{"compound": "Fe2Re", "space_group": "P63/mmc", "method": "DFT (r2SCAN)", "net magnetic moment [μB per atom]": 1.43}
{"compound": "rhombohedral K3Cu3As2", "space_group": "R-3m", "system": "+3% biaxial strain in the (0001) plane", "method": "DFT (LDA)", "mean electron effective mass [electron masses]": 0.39}